Q: What does r2SCAN+rVV10 give for the etch step (*Si)2(*SiF)SiF → (*Si)2SiF2 + *Si (F moving from its neighbour; once the site has reacted with 1 F2) on bare Si(100) with tilted surface dimers in a p(2×2) arrangement (1.18 nm² cell) (remark: this method missed its lab check on barriers)?
A: The barrier height is 1.93 eV and the transition-state energy relative to the final state, ETS − EFS is 0.38 eV.

Task: estimate the B2GP-PLYP-D3(BJ)//ωB97X-D3(BJ) result for the reaction CuClBr(g) + e⁻ → CuCl⁺(g) + Br(g) + 2e⁻ (remark: not checked against measurements).
Answer: 0 K thermochemical threshold energy 11.48 eV